First-principles data

| Compound | System | Theory | Harmonic vibrational frequency [1/cm] |
|---|---|---|---|
| 2H-WSe2 | H_i-N_Se pair, 2H polytype, at the measured lattice, charge 0, C3v symmetry, local vibrational mode: the 3rd highest of 5 | PBEsol | 579 |